DFT results

We ran HSE06 hybrid DFT on H interstitial near the nitrided SiO2/4H-SiC interface on the polar faces (1.1 Å into the amorphous SiO2 from interface 1, the Si face, (0001), of 4H-SiC against nitrided SiO2, bonded to 1 C at charge +2, bonded to 1 Si at charge -1) (remark: one site in one model) and found that its net spin moment (charge state +2) is 1 μB, its length of the H atom's shortest bond, to C (charge state +2) is 1.086 Å, its intrinsic atomic orbital (IAO) charge of the H atom (charge state +2) is 0.21 e and its largest Hirshfeld spin of one atom, on C (charge state +2) is 0.68 μB. When the Ti adatom at the Se surface of suspended single-layer Janus 2H-MoSSe is calculated with r²SCAN+rVV10 (remark: the same atoms are lower as another defect; such values missed their lab check), the transition level above valence band (+1/0) is 0.94 eV, the transition level below conduction band (+1/0) is 0.73 eV, the transition level relative to the vacuum level (+1/0) is -4.94 eV, the transition level above valence band (0/-1) is 1.82 eV, the transition level below conduction band (0/-1) is -0.16 eV and the transition level relative to the vacuum level (0/-1) is -4.06 eV. When gaseous ZrCpMe2 (name: (cyclopentadienyl)dimethylzirconium) is calculated with binary-encounter-Bethe (BEB) theory on Hartree-Fock orbitals with an ωB97M-V threshold (remark: not checked against measurements; Hartree-Fock's electronic state may differ from DFT's), the peak total electron-impact ionization cross section is 22.1 Å² and the electron energy at the peak of the ionization cross section is 70 eV. We ran harmonic transition-state theory on r²SCAN+rVV10//rev-vdW-DF2 on the reaction Sc(CH3C(O)CHC(CH2)O)(acac)2* → Sc(acac)2* + CH3C(O)CHC(CH2)O* on Al/Sc-terminated Al3Sc(111) (acac: acetylacetonate) (remark: the same calculation in rev-vdW-DF2 missed its lab check on barriers) and found that its log10 of the forward rate constant in s⁻¹ (200 °C) is 5.2, its log10 of the forward rate constant in s⁻¹ (300 °C) is 7.0, its log10 of the forward rate constant in s⁻¹ (400 °C) is 8.2 and its log10 of the backward rate constant in s⁻¹ (300 °C, per site at unit coverages) is 7.5. We ran ωB97M-V without VV10//ωB97X-D3(BJ) on gaseous [AlMe2Cl]2 (name: chlorodimethylaluminium dimer) and found that its dipole moment is 0.00 D. We ran r²SCAN + T-matrix and Boltzmann transport on Ru_Al in B3 aluminium arsenide (charge +1, no free-carrier scattering, 1e20 defects/cm³) (remark: this method missed its lab check on dopants that give free carriers; the defect's scattering is probably a little low) and found that its mean phonon-defect scattering rate (0.5 THz) is 0.018 ns⁻¹, its mean phonon-defect scattering rate (1 THz) is 0.30 ns⁻¹, its mean phonon-defect scattering rate (1.5 THz) is 2.1 ns⁻¹, its mean phonon-defect scattering rate (2 THz) is 15 ns⁻¹, its mean phonon-defect scattering rate (3 THz) is 45 ns⁻¹ and its mean phonon-defect scattering rate (4 THz) is 41 ns⁻¹. We ran r²SCAN-D4//ωB97X-D3(BJ) on gaseous Fe(CO) (name: carbonyliron) (remark: not checked against measurements) and found that its anion vertical detachment energy is 1.10 eV. We ran HSE06-D3(BJ)//r²SCAN+rVV10 on a neutral As atom on Ge's site in (2×1) phase of Cl-covered Ge(001) (1.28 nm² cell) (remark: r2SCAN+rVV10 missed its lab check; its electronic state is in doubt) and found that its segregation energy from the ninth atomic layer to the sixth atomic layer (negative if favourable) is -0.02 eV and its segregation energy from the ninth atomic layer to the top atomic layer, with that site's Cl gone to the gas as ½ Cl2 (negative if favourable) is 0.37 eV. We ran RPBE//rev-vdW-DF2 on CoI2* dissociation to CoI* + I* on the CoSi(100) surface exposing both Co and Si (remark: this method puts whole depositions too far uphill) and found that its reaction energy (each species adsorbed separately) is 0.40 eV. We ran r2SCAN meta-GGA on an O atom (bonded to 1 In and 4 Zn; to 1 In and 3 Zn without the defect; 3.31 Å from the defect) at an O vacancy holding one H (charge -1; as H on metal; the missing O was bonded to 1 In and 2 Zn; nearest metals Zn at 1.9 Å, Zn at 2.2 Å, In at 2.4 Å, In at 2.8 Å and Zn at 3.1 Å) in amorphous phase of In-Ga-Zn-O with 2:1:3 cation stoichiometry (remark: not checked against measurements; a learned potential made the glass; it may ionize in a larger cell; metals trap two of the electrons, and in HSE06 such forms are almost never as stable as charge +1; without the cell's charged background, about 0.2 eV higher per unit of positive charge; with the core hole its sign may differ) and found that its initial-state O 1s binding-energy shift (relative to its element's mean in the defect-free film) is 0.48 eV and its initial-state O 1s binding-energy shift (relative to the same atom without the defect) is 0.31 eV. When B on Al's site in wurtzite AlN (P63mc) (net spin 1 μB at charge +1 and 0 μB at charge 0) is calculated with DD-r²SCAN + one-dimensional multiphonon theory with HSE06 coupling (remark: from an extrapolated curve; such values missed their lab check badly, and real capture can be far faster), the direct multiphonon capture cross-section at 300 K (hole capture at charge 0) is 1e-16 cm². We ran HSE06 hybrid DFT on the (O_i + O_i) complex in alpha-aluminum(III) oxide (charge -1, spin 1/2, about C1 symmetry, nucleus: O with 1 O at 1.40 Å and 3 Al at 1.81 to 2.24 Å, part of the defect, 2.28 Å from the atom with the most spin) (remark: this charge is never the stable one) and found that its principal ¹⁷O hyperfine value (smallest in size) is 12.2 MHz, its principal ¹⁷O hyperfine value (middle in size) is 14.6 MHz, its principal ¹⁷O hyperfine value (largest in size) is 16.4 MHz and its core-polarization part of the isotropic ¹⁷O hyperfine coupling is 1.23 MHz.